Computed values

With DD-RSH-CAM, we obtain for interstitial N in B-Ta2O5 in C2/c (remark: this charge state isn't settled) a shortest N–O bond length, q = +5 of 1.21 angstrom.

With HSE06 hybrid DFT, we obtain for the point defect $\mathrm{N_{i}}$ in ferroelectric strontium bismuth tantalum oxide a shortest N–O bond length, q = +5 of 1.22 angstrom, a shortest N–O bond length, q = +3 of 1.23 angstrom, a shortest N–O bond length, q = 0 of 1.33 angstrom, a shortest N–O bond length, q = -1 of 1.44 angstrom and a shortest N–Ta bond length, q = -3 of 2.07 angstrom.